* monoclinic BaPtO3 in C2/m, No. 12: MACE-MPA-0 (machine-learned potential) volume 16 A^3/atom
* NaLiSO4 in I-4: AFQMC atomisation energy per atom 4.393 eV/atom
* tetragonal Y2OsAgC in P4/mmm, No. 123: HSE06 elastic stiffness c33 477.1 GPa, elastic stiffness c44 42.15 GPa, Hill-averaged Poisson ratio 0.274, speed of sound (longitudinal, polycrystalline) 5.035 km s⁻¹, transverse wave speed cT in a polycrystalline solid 2.809 km s⁻¹, Debye temperature ΘD from the average sound velocity 347.5 K
* Pt4GeSi in P4/mmm: AM05 N(E) within ~0.2 eV of EF 0.274 states/eV per atom